NpCs₂S₂Cl₂ (I4/mmm, no. 139) was studied in r²SCAN+rVV10, where its centroid of the occupied S 3p PDOS (E_VBM = 0) equals -1.80 eV, its per-atom electron population of the occupied Cl(3p) states equals 5.6 and its centroid of the occupied Cl 3p PDOS (E_VBM = 0) equals -3.28 eV.
LiHgNpCl6 (P312) was studied in HSE, where its calculated direct gap Eg^dir equals 1.85 eV.